{"formula": "MgCdZn2S4", "sg": "R3m, no. 160", "xc": "PBEsol", "V/N [Å^3/atom]": 21.4}
{"formula": "Ge7C3", "sg": "Imm2, no. 44", "xc": "PBEsol", "incompressibility [GPa]": 112}
{"formula": "Ti3Mo2Pt", "sg": "P4/mmm, no. 123", "case": "at 2 GPa", "xc": "r2SCAN", "volume change [%]": -1.018}
{"formula": "Li2H4O2BrI", "sg": "Pmm2, no. 25", "xc": "LDA", "V/N [Å^3/atom]": 12.8}
{"formula": "Ba4PdPt3Te4", "sg": "C2, no. 5", "xc": "PBEsol", "theoretical density [g/cm^3]": 8.610, "mean NN distance [Å]": 2.932, "unit-cell parameter a [Å]": 6.503, "unit-cell edge length b [Å]": 15.97, "lattice parameter c [Å]": 6.504, "interaxial angle β in the conventional cell [degrees]": 90.03}
{"formula": "Zr2Ti2GeSi", "sg": "P4mm, no. 99", "case": "-1% biaxial strain in the (001) plane", "xc": "LAK", "DOS within ~0.2 eV of EF [states/eV per atom]": 0.818, "strain energy [meV/atom]": 3.336, "⟨σ∥⟩ (tension positive) [GPa]": -2.853}
{"formula": "Y4BiAsO4", "sg": "Cmmm", "xc": "MACE-MPA-0 (machine-learned potential)", "isotropic shear modulus μ (Hill approximation) [GPa]": 30.50, "modulus of elasticity (Hill average) [GPa]": 81.94, "highest Γ-point phonon frequency of the simulation cell [cm-1]": 582.5, "νH": 0.343, "polycrystalline longitudinal elastic wave velocity vl [km/s]": 4.626, "transverse wave speed cT in a polycrystalline solid [km/s]": 2.260}
{"formula": "Ca6AgAuIn4", "sg": "I4/mmm, no. 139", "xc": "HSE06", "heat of formation [eV per atom]": -0.49}
{"formula": "Cd3In2GaBi3S3", "sg": "Cm", "xc": "r2SCAN", "DOS within ~0.4 eV of EF [states/eV per atom]": 0.066}
{"formula": "NbVMo2", "sg": "Fm-3m, no. 225", "xc": "vdW-DF-C09", "V/N [Å^3/atom]": 15.3}
{"formula": "Al2BP2As", "sg": "I-4m2, no. 119", "case": "-1.6% biaxial strain in the (001) plane", "xc": "PBEsol", "strain energy [meV/atom]": 4.843, "⟨σ∥⟩ (tension positive) [GPa]": -2.752}
{"formula": "HfPd", "sg": "P2_1/m, no. 11", "xc": "WC", "DOS within ~0.2 eV of EF [states/eV per atom]": 0.667, "⟨vF⟩ [10⁵ m/s]": 2.957}
{"formula": "Mo2RuNi", "sg": "I4/mmm, no. 139", "xc": "r2SCAN", "basal-plane resistivity scaling figure of merit (ρ0λ) [10⁻¹⁶ Ω m²]": 7.000, "c-axis resistivity–mean free path product [10⁻¹⁶ Ω m²]": 10.09}
{"formula": "Nb2V3Al", "sg": "R-3m, no. 166", "xc": "PET-OMat-S (machine-learned potential)", "incompressibility [GPa]": 168}
{"formula": "ZrCuPdAl", "sg": "F-43m", "xc": "MS1", "computed electronic band gap [eV]": 0.00}
{"formula": "ZnSnBi2", "sg": "R3m, no. 160", "xc": "OFR2", "V/N [Å^3/atom]": 33.5}